First-principles data

At the GGA-PBEsol level, monoclinic BiYNa2Te4 (No. 10) (+2% biaxial strain in the (100) plane) shows a static k value of 25.1.
At the GGA-PBEsol level, trigonal ZnS (No. 156) (+1.8% shear strain between [0001] and [1-100]) shows a static k value of 8.9. In experiments on unstrained ZnS (phase not stated), the static permittivity is 8.6.
According to r2SCAN meta-GGA, orthorhombic PdKRbBr4 (No. 47) (+3.38% shear strain between [001] and [100]) has a static k value of 5.0.
According to SOGGA, Ruddlesden-Popper ZrBa2O4 (No. 139) (at 6 GPa) has a static k value of 35.6.